zinc blende GaN co-doped with 16.7% Mg and 16.7% Ti on the cation sites, zero pressure, one Ga32Mg8Ti8N48 SQS by r²SCAN+rVV10 (remark: not checked against measurements) → energy relative to the wurtzite phase 15.9 meV per formula unit
rock salt-type AlN:B (2.08% of cations), zero pressure, one Al47BN48 SQS by DFT (LDA) (remark: the same calculation in r2SCAN+rVV10 missed its lab check) → energy relative to the wurtzite phase 223.9 meV per formula unit
Ti-doped zinc-blende GaN (12.5% of cation sites) with 4.17% compensating cation vacancies, zero pressure, one Ga40Ti6N48 SQS by DFT (LDA) (remark: not checked against measurements) → energy relative to the wurtzite phase 34.5 meV per formula unit
zinc blende AlN with Er on 33.3% of the cation sites, stress-free, one quasi-random Al32Er16N48 cell by DFT-r2SCAN (remark: not checked against measurements) → energy relative to the wurtzite phase 96.6 meV per formula unit